Computed values

SrGaAsO (space group R3m) was studied in an independent-particle absorption spectrum (r2SCAN, shifted to HSE06's gap), where its electronic permittivity by independent particles equals 6.87, its spread of the onset of absorption between polarisations equals 1.47 eV and its theoretical height of the onset of absorption above the band gap equals 0.10 eV. Within PBE0, RbF3 (space group R-3m, #166) is found to have a theoretical band gap of 5.32 eV.